Q: What does r2SCAN+rVV10 give for the clean Al(100) surface after uptake of 12.6 H atoms/nm² (1.27 nm² supercell) (remark: from a provisional projection)?
A: The mean ICOHP of the intact back bonds to Al before the modification (surface Al bonded to 3 H of the added atoms) is -2.06 eV and the mean ICOHP of the intact back bonds to Al after the modification (surface Al bonded to 3 H of the added atoms) is -1.50 eV.

Q: What does r2SCAN+rVV10 give for α-Al2O3(0001) (initially bare) at a coverage of 15.3 HCl/nm² (1.37 nm² supercell) (remark: a rebuilt layer, which a real surface needn't reach; from a provisional projection)?
A: The mean ICOHP of the intact back bonds to Al before the modification (surface O bonded to 1 H of the added atoms) is -5.10 eV and the mean ICOHP of the intact back bonds to Al after the modification (surface O bonded to 1 H of the added atoms) is -4.67 eV.

Task: estimate the r2SCAN+rVV10 result for initially bare RuAl(110), after adsorbing 1.0 I per nm² (1.00 nm² cell) (remark: from a provisional projection; its electronic state is in doubt; r2SCAN+rVV10's magnetism here may be an artefact).
Answer: mean ICOHP of the intact back bonds to Al before the modification (surface Ru bonded to 1 I of the added atoms) -1.94 eV and mean ICOHP of the intact back bonds to Al after the modification (surface Ru bonded to 1 I of the added atoms) -1.84 eV